Calculated properties

YScTa2Ga4As4 (C222), +1% uniaxial strain along [100] by PW91 -> calculated band gap 0.0 eV
LiCuBr2 (Pmn2_1) by PBE -> calculated band gap 1.5 eV
C15 ScAl2 (Fd-3m) by AM05 -> calculated band gap 0.0 eV [expt.: band gap = 0 eV (C15 (Cu2Mg type), a metal, no gap)]
Mg3H4O5 (P-3m1), +2% uniaxial strain along [1-100] by PBE0@PBE -> calculated band gap 6.7 eV